DFT results

| compound | space group | case | theory | remark | result |
|---|---|---|---|---|---|
| HgAt2O6 | P2_1, monoclinic | - | DFT-r2SCAN | - | average volume per atom 15 Å^3/atom |
| YbGeTeO6 | P312, trigonal | - | DFT-HSE06 | - | calculated VBM–CBM gap 0.0 eV |
| ScRh2IrB | P4/mmm | - | DFT-r2SCAN | - | Ir–B nearest-neighbor distance 2.05 Å; Rh–B nearest-neighbor distance 2.05 Å; Sc–Rh nearest-neighbor distance 2.90 Å |
| La2Rh4BiAs3 | P-4m2 | - | DFT-r2SCAN | - | ε″ (interband, 3 eV) 13; ε″ (interband, 5 eV) 9.1 |
| Y2Pt3Cu | P6_3/mmc, hexagonal | - | DFT-r2SCAN | metallic, and in good metals electrons carry most of the heat | ratio of bulk to shear moduli (K/G) 2.43; longitudinal speed of sound 4.36 km/s; speed of sound (transverse waves) 2.25 km/s; Debye velocity 2.52 km/s; ΘD 286 K; minimum lattice thermal conductivity 0.72 W/mK |
| magnesium gallate (MgGa2O4) | Cm, monoclinic | - | DFT-r2SCAN | - | formation energy -2.4 eV atom⁻¹ |
| CsTlSeO3 | P-3m1 | - | DFT-r2SCAN | - | mean Cs Bader volume 34.7 Å3; mean Tl Bader volume 29.1 Å3; mean Se Bader volume 19.4 Å3; mean O Bader volume 16.8 Å3 |
| Zr7Ir2Te2 | Imm2 | 193Ir Mössbauer spectrum | DFT-r2SCAN | - | Ir Mössbauer isomer shift with respect to iridium metal 2.70 mm/s |